First-principles data

r2SCAN run on pre-perovskite lead titanate (I4/m, no. 87) finished: elastic constant (C11) = 91.0 GPa, elastic constant (C12) = 30.6 GPa, elastic constant (C13) = 55.0 GPa, elastic constant (C33) = 210 GPa, elastic constant (C44) = 45.9 GPa, elastic constant (C66) = 42.4 GPa